Mo$_2$InCsO$_8$ [No. 148], temperature: 300 by DFT-r2SCAN → lattice thermal conductivity along the most conductive direction at 300 K (BTE, r2SCAN) 1.38 W/(m K), lattice contribution to the thermal conductivity along the least conducting axis at 300 K, calculated by solving the BTE with the r²SCAN functional 0.53 W/(m K), lattice thermal conductivity anisotropy ratio κ$_{max}$/κ$_{min}$ at 300 K (BTE, r2SCAN) 2.63, direction-averaged phonon thermal conductivity of the isotopically pure crystal at 300 K from the Boltzmann transport equation with r2SCAN 1.10 W/(m K), mean ratio of phonon line width to phonon frequency at 300 K (DFT-BTE, r2SCAN) 5.3 %, r2SCAN BTE coherent share of κ$_{lat}$ at 300 K 24 %
AuPbSe [No. 198] by DFT-r2SCAN → density ρ 10.69 g/cm3, signed distance to the hull of all other phases (positive above) 185 meV per atom, cohesive energy of the solid 3.19 eV/atom, density of states at the Fermi level 0.19 per eV per atom
TiO$_5$S [No. 14] by r²SCAN+rVV10 → calculated bandgap 3.4 eV
AlBaSiH [No. 156], temperature: 300 by self-consistent phonons (a learned potential corrected by r²SCAN, on DFT's structure as the potential relaxed it when warm) → static ω$_{min}$ in the supercell (SCPH, r2SCAN-corrected ML potential, T = 300 K) 46 cm^-1, lowest static phonon frequency among unit-cell-doubling modes at 300 K from SCPH using an r²SCAN-corrected interatomic potential 72 cm^-1, static frequency of the lowest Γ-point optical phonon at 300 K from SCPH with an r2SCAN-corrected potential 136 cm^-1, static frequency of the lowest zone-center optical phonon, if polar, at 300 K (SCPH, r2SCAN-corrected potential) 136 cm^-1, SCPH anharmonicity parameter σ at T = 300 K with an interatomic potential corrected to the r2SCAN level 0.31, F$_{vib}$(300 K, SCPH, r2SCAN-corrected MLIP) 37.1 meV per atom